Calculated properties

When an O atom (bonded to 4 In; 3.57 Å from the defect) at interstitial H (charge -1; as a hydroxyl; nearest metals In at 2.6 Å, In at 2.7 Å, In at 2.9 Å, Ga at 3.1 Å and In at 3.3 Å) in amorphous InGaZnO4 of low density (5.53 g/cm³) is calculated with r2SCAN (remark: not checked against measurements; a learned potential made the glass; metals trap two of the electrons, and in HSE06 such forms are almost never as stable as charge +1; without the cell's charged background, about 0.2 eV higher per unit of positive charge; with the core hole its sign may differ), the O 1s BE shift (initial state only) vs. mean O BE of the defect-free film is -0.04 eV and the O 1s binding energy shift in the initial-state approximation, relative to the same atom without the defect is -0.20 eV.